{"formula": "FePtPd2", "sg": "Fm-3m", "case": "at 8 GPa", "xc": "DFT-PBEsol", "net spin moment [μ_B/atom]": 0.94}
{"formula": "trigonal Ta3NbC2N2", "sg": "P3m1, no. 156", "case": "+1% strain applied along the [0001] axis", "xc": "PET-OMat-S (machine-learned potential)", "volume [Å^3/atom]": 13.8}
{"formula": "cubic HfO2", "measured": "HfO2 (phase not stated): smallest direct gap 5.9 eV", "xc": "rSCAN", "theoretical smallest direct gap [eV]": 4.376}
{"formula": "orthorhombic InB7N8", "sg": "Cmm2, no. 35", "case": "under 4 GPa", "xc": "rev-vdW-DF2", "lattice constant a [Å]": 5.318, "unit-cell parameter b [Å]": 11.91, "unit-cell parameter c [Å]": 4.572, "mass density [g/cm³]": 3.468, "mean NN distance [Å]": 1.491, "minimum first-shell distance around B [Å]": 1.369}
{"formula": "tetragonal ordered Sc0.5In0.5N", "sg": "P4/mmm, no. 123", "case": "-1.5% strain applied along the [100] axis", "xc": "DFT-PBEsol", "energy relative to the unstrained structure [meV per atom]": 2.935, "applied uniaxial stress (σ > 0 for tension) [GPa]": -5.146}
{"formula": "trigonal ordered GeSe0.5Te0.5", "sg": "P3m1, no. 156", "case": "+1.5% strain applied along the [11-20] axis", "xc": "PET-OMat-S (machine-learned potential)", "volume [Å^3/atom]": 26.2}
{"formula": "Zr2N2O", "sg": "Cc", "xc": "DFT-PBEsol", "theoretical bandgap [eV]": 1.99}
{"formula": "trigonal MgTl2C2", "sg": "P-3m1, no. 164", "xc": "revPBE", "theoretical bandgap [eV]": 0.00}
{"formula": "tetragonal GaSb2P3", "sg": "I-4m2, no. 119", "xc": "DFT-PBEsol", "lowest zone-center optical phonon frequency (negative if imaginary) [cm-1]": -39.34}
{"formula": "GaAlAsSb", "sg": "P3m1", "case": "-1% biaxial strain in the (0001) plane", "xc": "PBE+D4", "directional harmonic mean hole mass ⟨1/mh*⟩⁻¹ [m0]": 0.139, "energy relative to the unstrained structure [meV per atom]": 2.425, "average in-plane stress (tensile positive) [GPa]": -1.482}
{"formula": "monoclinic Bi2Sb2Se3Te3", "sg": "C2/m, no. 12", "xc": "DFT-PBEsol", "E_form [eV/atom]": -0.23}
{"formula": "PtNi2Cu4", "sg": "R3m", "xc": "PET-OMat-S (machine-learned potential)", "bulk modulus K [GPa]": 175}